| Formula | Space group | Case | Functional | Mean phonon Γ/ω at 300 K (r2SCAN+U BTE) [%] | Proportion of κ$_{lat}$ due to intermode phonon tunnelling at 300 K (Boltzmann transport, r²SCAN+U) [%] |
|---|---|---|---|---|---|
| La1 Mo1 O3 | No. 62 | temperature: 300, grain: 20 | Boltzmann equation in r²SCAN+U | 2.19 | 7.08 |